Calculated properties

According to HSE, a Pd substitutional on C in Si₂CN₄ (silicon carbodiimide nitride) (Aea2) (remark: less sure for a partly filled d or f shell; the host's gap may be too narrow) has an E(+1/0) - E_VBM of 1.17 eV, an E_CBM - E(+1/0) of 4.61 eV, an E(0/−1) - E_VBM of 2.85 eV, an E_CBM - E(0/−1) of 2.94 eV, an E(−1/−2) - E_VBM of 3.36 eV and an E_CBM - E(−1/−2) of 2.42 eV.